Computed values

r2SCAN meta-GGA gives amorphous SnO₂–ZnO–Ga₂O₃ (46 mol% SnO₂, 39.1 mol% ZnO, 14.9 mol% Ga₂O₃) (remark: a learned potential made the glass) a static dielectric constant ε0 of 13.8.